DFT results

1. C on Si's site with added H near the interface of SiO2 on the polar faces of 4H-SiC, 0.8 Å into the 4H-SiC from interface 1, the Si face, (0001), of 4H-SiC against SiO2: HISS (remark: one site in one model; includes a wider rearrangement of the stack; its depth differs with its charge; the passivant doesn't stay bonded at the defect; not checked against measurements) energy required to remove the H atom to a free neutral atom at fixed defect charge +1 3.85 eV
2. perovskite SrTiO3 with 1 Ca substituting for Ti and 1 O vacancy per 4 formula units, lowest arrangement found, stress-free, space group Cm, pseudocubic axes a ≤ b ≤ c: r2SCAN+rVV10 (remark: this method missed its lab check; the perovskite cell is partly reconstructed; the cell is polar, so this may be a frozen ferroelectric's response; omits the quantum motion that keeps real SrTiO3 non-polar) soft-mode frequency along the a axis 151 cm^-1, soft-mode frequency along the b axis 128 cm^-1, soft-mode wavenumber along c 193 cm^-1, proportion of the ionic dielectric response along a arising from the soft phonon 0.29, soft-mode share of the b-axis lattice permittivity 0.22, Δε_soft/ε_ion along c 0.12